When SrScAu2 [P4/mmm, No. 123] is calculated with DFT (r2SCAN), the average Bader volume of Sr is 19.2 Å^3, the average Bader volume of Sc is 11.2 Å^3 and the average Bader volume of Au is 30.9 Å^3. We ran DFT (r2SCAN) on LaNiCu2Al4 [R-3m, No. 166] and found that its average Bader volume of La is 25.1 Å^3, its average Bader volume of Ni is 19.5 Å^3, its average Bader volume of Cu is 21.3 Å^3 and its average Bader volume of Al is 11.7 Å^3. We ran DFT (r2SCAN) on Sr2Pt3Al8 [P42/nmc, No. 137] and found that its average Bader volume of Sr is 19.5 Å^3, its average Bader volume of Pt is 38.4 Å^3 and its average Bader volume of Al is 11.1 Å^3. We ran DFT (r2SCAN) on Ca2H3Br [P-3m1, No. 164] and found that its average Bader volume of Ca is 13.2 Å^3, its average Bader volume of H is 10.1 Å^3 and its average Bader volume of Br is 33.4 Å^3. When ScRhCl6 [C2, No. 5] is calculated with r²SCAN+rVV10, the average Bader volume of Sc is 9.5 Å^3, the average Bader volume of Rh is 13.2 Å^3 and the average Bader volume of Cl is 27.4 Å^3. We ran r²SCAN+rVV10 on Bi5S7 [C2/m, No. 12] and found that its average Bader volume of Bi is 23.0 Å^3 and its average Bader volume of S is 27.6 Å^3. When Y5ZnBi2 [Pnma] is calculated with r²SCAN+rVV10, the average Bader volume of Y is 20.5 Å^3, the average Bader volume of Zn is 36.1 Å^3 and the average Bader volume of Bi is 43.4 Å^3. We ran DFT (r2SCAN) on AgGaO2 [R3m] and found that its average Bader volume of Ag is 16.8 Å^3, its average Bader volume of Ga is 6.9 Å^3 and its average Bader volume of O is 11.3 Å^3. We ran DFT (r2SCAN) on SrFe2Si2 [Fddd, No. 70] and found that its average Bader volume of Sr is 18.2 Å^3, its average Bader volume of Fe is 15.7 Å^3 and its average Bader volume of Si is 20.2 Å^3. When La2MgZn3Ga4 [P-4m2, No. 115] is calculated with DFT (r2SCAN), the average Bader volume of La is 23.5 Å^3, the average Bader volume of Mg is 6.8 Å^3, the average Bader volume of Zn is 18.6 Å^3 and the average Bader volume of Ga is 23.3 Å^3. When CsRb3O2 [Pn-3m] is calculated with r²SCAN+rVV10, the average Bader volume of Cs is 34.2 Å^3, the average Bader volume of Rb is 26.4 Å^3 and the average Bader volume of O is 21.3 Å^3. We ran r²SCAN+rVV10 on C11H13N2O2PS [P-1] and found that its average Bader volume of C is 9.5 Å^3, its average Bader volume of H is 6.3 Å^3, its average Bader volume of P is 4.9 Å^3, its average Bader volume of O is 15.6 Å^3, its average Bader volume of N is 11.8 Å^3 and its average Bader volume of S is 37.3 Å^3. When YNiCu2Ga [Imm2, No. 44] is calculated with DFT (r2SCAN), the average Bader volume of Y is 15.3 Å^3, the average Bader volume of Ni is 16.4 Å^3, the average Bader volume of Cu is 15.7 Å^3 and the average Bader volume of Ga is 16.1 Å^3. We ran r²SCAN+rVV10 on Cs5AsP4Se12 [P42/m, No. 84] and found that its average Bader volume of Cs is 38.4 Å^3, its average Bader volume of As is 17.4 Å^3, its average Bader volume of P is 14.7 Å^3 and its average Bader volume of Se is 36.6 Å^3. We ran DFT (r2SCAN) on Ag3PO4 [Pmn21, No. 31] and found that its average Bader volume of Ag is 18.8 Å^3, its average Bader volume of P is 2.9 Å^3 and its average Bader volume of O is 13.3 Å^3. We ran DFT (r2SCAN) on trigonal Na4UO2(CO3)3 and found that its average Bader volume of Na is 8.9 Å^3, its average Bader volume of U is 14.1 Å^3, its average Bader volume of C is 3.3 Å^3 and its average Bader volume of O is 16.4 Å^3. When Ca2PtSn3 [Fmmm] is calculated with DFT (r2SCAN), the average Bader volume of Ca is 15.4 Å^3, the average Bader volume of Pt is 33.0 Å^3 and the average Bader volume of Sn is 32.7 Å^3. We ran r²SCAN+rVV10 on KCdGeP2 [P-1, No. 2] and found that its average Bader volume of K is 21.6 Å^3, its average Bader volume of Cd is 21.0 Å^3, its average Bader volume of Ge is 17.0 Å^3 and its average Bader volume of P is 31.0 Å^3. When Nb5Pt3O [P63/mcm, No. 193] is calculated with DFT (r2SCAN), the average Bader volume of Nb is 13.2 Å^3, the average Bader volume of Pt is 21.4 Å^3 and the average Bader volume of O is 9.5 Å^3. We ran DFT (r2SCAN) on Y12Ni6Pb [Im-3] and found that its average Bader volume of Y is 20.3 Å^3, its average Bader volume of Ni is 26.3 Å^3 and its average Bader volume of Pb is 48.5 Å^3. We ran DFT (r2SCAN) on MoCrAs3 [C2/m, No. 12] and found that its average Bader volume of Mo is 14.7 Å^3, its average Bader volume of Cr is 10.7 Å^3 and its average Bader volume of As is 20.0 Å^3. When Y3Pt4Zn2 [C2/m, No. 12] is calculated with DFT (r2SCAN), the average Bader volume of Y is 14.8 Å^3, the average Bader volume of Pt is 26.4 Å^3 and the average Bader volume of Zn is 14.7 Å^3. When Rb2CeAcS4 [P2/m, No. 10] is calculated with r²SCAN+rVV10, the average Bader volume of Rb is 28.8 Å^3, the average Bader volume of Ce is 21.1 Å^3, the average Bader volume of Ac is 25.0 Å^3 and the average Bader volume of S is 36.2 Å^3. We ran DFT (r2SCAN) on Sc8C2O [C2/m, No. 12] and found that its average Bader volume of Sc is 17.5 Å^3, its average Bader volume of C is 19.3 Å^3 and its average Bader volume of O is 14.1 Å^3. When Sr6Au2O [P21/c, No. 14] is calculated with DFT (r2SCAN), the average Bader volume of Sr is 26.5 Å^3, the average Bader volume of Au is 60.5 Å^3 and the average Bader volume of O is 18.9 Å^3. We ran DFT (r2SCAN) on HfCo3B [Pm-3m] and found that its average Bader volume of Hf is 12.6 Å^3, its average Bader volume of Co is 12.2 Å^3 and its average Bader volume of B is 7.3 Å^3. We ran DFT (r2SCAN) on Rh2Ir9Pt [P4/mmm, No. 123] and found that its average Bader volume of Rh is 12.7 Å^3, its average Bader volume of Ir is 14.5 Å^3 and its average Bader volume of Pt is 14.6 Å^3. When Rh5Pt12Ag [C2/m, No. 12] is calculated with DFT (r2SCAN), the average Bader volume of Rh is 13.6 Å^3, the average Bader volume of Pt is 15.8 Å^3 and the average Bader volume of Ag is 13.4 Å^3. When Ba4TiN4 [P-1, No. 2] is calculated with DFT (r2SCAN), the average Bader volume of Ba is 26.2 Å^3, the average Bader volume of Ti is 9.2 Å^3 and the average Bader volume of N is 19.2 Å^3. When Ca2UH8 [Immm, No. 71] is calculated with DFT (r2SCAN), the average Bader volume of Ca is 12.6 Å^3, the average Bader volume of U is 18.4 Å^3 and the average Bader volume of H is 8.3 Å^3. We ran DFT (r2SCAN) on La2AgAl2 [C2/m, No. 12] and found that its average Bader volume of La is 25.3 Å^3, its average Bader volume of Ag is 29.0 Å^3 and its average Bader volume of Al is 23.2 Å^3. We ran DFT (r2SCAN) on GaTa2V2Se8 [Imm2] and found that its average Bader volume of Ga is 15.1 Å^3, its average Bader volume of Ta is 14.0 Å^3, its average Bader volume of V is 11.0 Å^3 and its average Bader volume of Se is 27.4 Å^3.